HSE06+D3 gives ZrP2O6F2 (P-3m1) an atomic volume of 14 Å^3/atom. PBEsol predicts that the (110) surface of Mn3Fe4 (C2/m) (7.6 Å film) has a D(E) averaged from about 0.2 eV below to about 0.2 eV above EF of 1.463 states/eV per atom, a spin polarization near EF of 27.36 % and a largest local magnetic moment (spin contribution) of 2.410 μ_B. r2SCAN gives a neutral Cu vacancy in Y2CuGeBi (P63/mmc) (30-atom cell) a mean outward relaxation of the nearest neighbours around the defect of 0.025 angstrom and a maximum host-atom displacement of 0.068 angstrom. r2SCAN gives the (100) surface of CaPdAlSi2 (I-4m2) (6.1 Å film) a workfunction of 4.2 eV.